1. single Cu adatom at a close-packed step on Cu(100) with Ti in every other edge site: r²SCAN+rVV10 (remark: this method missed its lab check on metal adatoms; the added element's arrangement is assumed) adsorption energy at the step foot, relative to the free atom (negative = bound) -4.032 eV